We ran r²SCAN on substitutional Ti on Sc sites at the Al3Sc(111)/TaN(0001) interface (WC-type TaN, Ta-terminated) (one solute atom per 0.87 nm², matched at 1:4 surface cells, rotated by 0°, TaN strained by -1.6% and -1.6%) (remark: not checked against measurements; an idealized interface, with no sites tried inside the TaN) and found that its minimum segregation energy over all sites, relative to a substitutional site in bulk Al3Sc (negative if bound) is -0.36 eV. When Ni replacing Al at the coincidence interface between Al3Sc(111) and Ti(0001) (one solute atom per 0.87 nm², matched at 1:4 surface cells, rotated by 0°, Ti strained by -1.6% and -1.6%) is calculated with RPBE (remark: not checked against measurements; an idealized interface, with no sites tried inside the Ti), the minimum segregation energy over all sites, relative to a substitutional site in bulk Al3Sc (negative if bound) is 0.31 eV.